Calculations on Pt1 Sc1 Zn2 (#225) with r²SCAN yield a magnetic moment per atom of 0.0 μB/atom.
With r²SCAN+U, we obtain for Mg2 O3 V1 (#12) a theoretical band gap E<sub>g</sub> of 2.4 eV.
With r²SCAN, we obtain for Mo1 Nb2 Si2 (#127) an E<sub>f</sub> of -0.6 eV atom⁻¹.
Calculations on the (12-31) surface of Nb3Mn3ZnSi2 (P-6) with r²SCAN yield an E<sub>surf</sub> of 2.4 J/m2.
Calculations on Cs1 Pb1 Se4 V1 (#2) with r²SCAN+rVV10 yield a V/N of 32 A^3/atom.
With r²SCAN+rVV10, we obtain for Hf1 Mn2 Se4 (#11) a largest atom-resolved magnetic moment of 4.30 μB, a J<sub>s</sub> of 0.00 T and a ferromagnetic stabilization energy relative to the lowest competing magnetic order of -185 meV per magnetic atom.
With r²SCAN+rVV10, we obtain for As2 Sb1 Sr1 (#12) a D<sub>calc</sub> of 5.45 g/cm^3, an energy above the convex hull of competing phases of 8 meV atom⁻¹, a cohesive energy E<sub>c</sub> of 3.41 eV atom⁻¹ and a total density of states (TDOS) at E<sub>F</sub> of 0.06 per eV per atom.
With r²SCAN, we obtain for brannerite-type MgV<sub>2</sub>O<sub>6</sub> an incompressibility of 59 GPa.